Simulation summary

## polar orthorhombic (Pca21) Hf0.5Zr0.5O2 with Ga on 12.5% of the cation sites and Ta on 12.5% of the cation sites, stress-free, one quasi-random Hf12Zr12Ga4Ta4O64 cell
r2SCAN+rVV10 results
mean static permittivity (at fixed strain): 25.8
static permittivity along the long axis a (at fixed strain): 19.9
static permittivity along b (at fixed strain): 28.3
static permittivity along the polar axis c (at fixed strain): 29.0

## TiO2 (anatase, 8 f.u.) with Ti partially replaced by 4 Al and 4 Sb, most stable of the configurations tested, unstressed P2/c structure, axes as in ideal anatase with a ≤ b, single-domain constant-strain values at 0 K
r2SCAN+rVV10 with PBEsol's Born charges and ε∞ results
remark: this method missed its lab check
mean static permittivity: 8.85
static permittivity along a: 9.15
static permittivity along b: 9.15
static permittivity along c: 8.26

## rs-MgO (16-f.u. supercell, 2 Mg replaced with Ca), one quasi-random cell, stress-free, space group Fmmm, pseudocubic axes a ≤ b ≤ c, single domain at 0 K and fixed strain
PBEsol results
remark: the same calculation in r2SCAN+rVV10 missed its lab check; r2SCAN+rVV10 misses the rise in permittivity seen in real (Be,Mg)O films
mean static permittivity: 12.1
static permittivity along a: 12.1
static permittivity along b: 12.1
static permittivity along c: 12.2

## rock-salt MgO with 4 Be for Mg in 16 formula units, one quasi-random cell, (111) film at +1% biaxial strain, space group P1, pseudocubic axes a ≤ b ≤ c, single domain at 0 K and fixed strain
PBEsol results
remark: the same calculation in r2SCAN+rVV10 missed its lab check; for one orientation of the dopants; r2SCAN+rVV10 misses the rise in permittivity seen in real (Be,Mg)O films
mean static permittivity: 10.5
static permittivity normal to the film: 9.84
static permittivity along a: 10.1
static permittivity along b: 10.5
static permittivity along c: 10.8

## Si-substituted Hf0.5Zr0.5O2 (monoclinic, P21/c) with a Si cation fraction of 6.25%, lattice-matched to the polar phase's (001) plane under +1% biaxial strain, own minimum-energy orientation, cation disorder from a single Hf15Zr15Si2O64 SQS
r²SCAN results
remark: not checked against measurements
mean static permittivity (at fixed strain): 18.3
static permittivity normal to the film (at fixed strain, with its long axis in the film's plane and its twofold axis in the film's plane): 20.8
mean optical permittivity: 4.60
lowest principal static permittivity (at fixed strain): 15.6
middle principal static permittivity (at fixed strain): 18.3
highest principal static permittivity (at fixed strain): 21.0

## Sc/Ta co-doped tetragonal ZrO2 (P42/nmc) with 3.12% Sc and 3.12% Ta on the cation sites, stress-free, Zr30ScTaO64 SQS supercell, one configuration
r²SCAN results
remark: the same calculation in r2SCAN+rVV10 missed its lab check; functionals disagree widely
mean static permittivity (at fixed strain): 98.1
lowest principal static permittivity (at fixed strain): 19.0
middle principal static permittivity (at fixed strain): 99.4
highest principal static permittivity (at fixed strain): 175.8

## rutile TiO2 with 2 Al for Ti and 1 O vacancy in 8 formula units, lowest arrangement found, (110) film strained 50% of the way to the lattice of SnO2, space group P1, the ideal rutile cell's axes a ≤ b, single domain at 0 K and fixed strain
PBEsol results
remark: the same calculation in r2SCAN+rVV10 missed its lab check; functionals disagree on whether it's polar; the cell is polar, so this may be a frozen ferroelectric's response; its symmetry isn't settled; undoped rutile TiO2 comes out much too soft
mean static permittivity: 140
static permittivity normal to the film: 48.3
static permittivity along a: 176
static permittivity along b: 208
static permittivity along c: 35.2

## P42/nmc Hf0.5Zr0.5O2 containing 6.25 cation% Y, 3.12 cation% Ce and compensating vacancies on 1.56% of O sites, stress-free, Zr15Hf14Y2CeO63 SQS supercell, one configuration
HSE06 results
remark: the same calculation in r2SCAN+rVV10 missed its lab check
mean static permittivity (at fixed strain): 45.0
lowest principal static permittivity (at fixed strain): 21.9
middle principal static permittivity (at fixed strain): 47.0
highest principal static permittivity (at fixed strain): 66.1

## 12-formula-unit anatase TiO2 cell containing 2 Al_Ti and 1 oxygen vacancy (V_O), one SQS supercell relaxed to zero stress, P1 symmetry, parent anatase axes, a ≤ b, clamped single-domain response at 0 K
PBEsol results
remark: the same calculation in r2SCAN+rVV10 missed its lab check
mean static permittivity: 33.1
static permittivity along a: 32.8
static permittivity along b: 44.8
static permittivity along c: 21.6

## perovskite compound BaSnO3, film with +2% equibiaxial strain in the (001) plane, P4/mmm symmetry, axes a_pc ≤ b_pc, monodomain, cell fully clamped, 0 K
r2SCAN+rVV10 with PBEsol's Born charges and ε∞ results
remark: not checked against measurements
mean static permittivity: 21.1
static permittivity normal to the film: 17.3
static permittivity along a: 22.9
static permittivity along b: 22.9
static permittivity along c: 17.3

## vacancy-compensated Sc-doped Pca2₁ HfO2, Sc on 6.25% of cation sites and vacancies on 1.56% of O sites, (001) film, ε_xx = ε_yy = +2%, single SQS cell (Hf30Sc2O63)
LDA results
remark: not checked against measurements
mean static permittivity (at fixed strain): 22.9
static permittivity normal to the film (at fixed strain): 22.8
mean optical permittivity: 5.11
static permittivity along the long axis a (at fixed strain): 20.3
static permittivity along b (at fixed strain): 25.6
static permittivity along the polar axis c (at fixed strain): 22.8

## tetragonal (P42/nmc) HfO2 with Si on 6.25% of the cation sites, with the dopants filling adjacent cation planes in turn, normal to the polar phase's b axis, stress-free, Hf30Si2O64 cell
PBEsol results
remark: the same calculation in r2SCAN+rVV10 missed its lab check; functionals disagree widely
mean static permittivity (at fixed strain): 50.9
lowest principal static permittivity (at fixed strain): 22.4
middle principal static permittivity (at fixed strain): 52.3
highest principal static permittivity (at fixed strain): 78.1